Computed values

Formula, Symmetry, Functional, Result
B1 Cu2 K1 N2, I4/mmm, PET-OMAD-S (machine-learned potential), volume 11.6 Å3/atom
B2 Ga2 N3 Sb1, Amm2, DFT-PBE, volume 22.9 Å3/atom
WMo, R-3m, MACE-MPA-0 (machine-learned potential), ΔHf 0.39 eV per atom
C1 Ge1 Si1, Cm, DFT-PBE, density of states within about 0.2 eV of the Fermi energy 0.156 states/eV per atom